formula & space group & case & method & result \\
\hline
KH2SI & Pmma & - & GGA-PBEsol & bulk modulus 10 GPa \\
SnAl$_2$Se & I$\bar{4}$2d, No. 122 & - & r2SCAN+D3(BJ) & mean electron mass 0.36 electron masses \\
FeMn$_5$ & P$\bar{6}$2m, No. 189 & under +1.12% shear between [11$\bar{2}$0] and [1$\bar{1}$00] & optB88-vdW & density of states within about 0.2 eV of the Fermi level 1.292 states/eV per atom \\
Rh$_2$YCa & Cmmm, No. 65 & - & GGA-PBEsol & density of states within about 0.4 eV of the Fermi level 0.408 states/eV per atom \\
ordered HfS$_{0.5}$SeTe$_{0.5}$ & P3m1, No. 156 & [11$\bar{2}$0] axis strained uniaxially by -0.75% & BEEF-vdW & volume 27.8 Å³ per atom \\
perovskite-type TaRbO$_3$ & - & with the lattice vectors of KTaO$_3$ & LMBJ & calculated smallest direct gap 4.117 eV \\
AuPd & P-6m2 & - & PET-OMAD-S (machine-learned potential) & shear modulus (Hill average) 44.21 GPa; Young's modulus (Hill average) 123.0 GPa; elastic constant C11 242.7 GPa; elastic constant C12 168.8 GPa; elastic constant C13 146.4 GPa; elastic constant C33 286.6 GPa \\
Al$_4$Ga$_3$As$_7$ & I$\bar{4}$m2, No. 119 & - & LC-ωPBE & calculated band gap 6.11 eV \\
RuHf$_2$Si$_2$ & Immm, No. 71 & - & r²SCAN & volume 16.2 Å³ per atom \\
LaZrAg2Sb2 & P-3m1 & - & SevenNet-0 (machine-learned potential) & volume 24.2 Å³ per atom \\
MoSi2-type Ti2Zn & I4/mmm & - & HSE & density of states within about 0.2 eV of the Fermi level 0.576 states/eV per atom; mean Fermi velocity 4.108 10⁵ m/s \\
Ti$_2$CAs & P6$_3$/mmc, No. 194 & - & r²SCAN & calculated band gap 0.00 eV \\